Calculated properties

Formula, Space group, Case, Method, Computed Eg [eV]
ZrAgAl, "I4mm, tetragonal", "(100)-oriented surface, 10.6 Å film", HSE, 0.00
AgInBi, "Immm, orthorhombic", "(100)-oriented surface, 8.3 Å film", HSE, 0.00